First-principles data

Formula	Space group	Theory	Result
YAuSn	P63mc	r2SCAN+rVV10	ΔE_f -0.93 eV/atom
TlPaO3	Pm-3m	r²SCAN	shear modulus μ 61 GPa; modulus of elasticity 161 GPa